First-principles data

## ordered Cs₂S₀.₅Se₀.₅ in R-3m, no. 166
MACE-MPA-0 (machine-learned potential) results
second-order elastic constant C44: 8.91 GPa
polycrystalline Poisson's ratio ν (Hill average): 0.291
polycrystalline longitudinal elastic wave velocity v_l: 2.858 km s⁻¹
transverse acoustic velocity v_T in polycrystalline form: 1.551 km s⁻¹
θ_D from elastic constants: 141.3 K

## CuInO₃(11-20) slab in R3m, no. 160, 5.1 Å film
MACE-MPA-0 (machine-learned potential) results
specific surface energy: 0.83 J/m²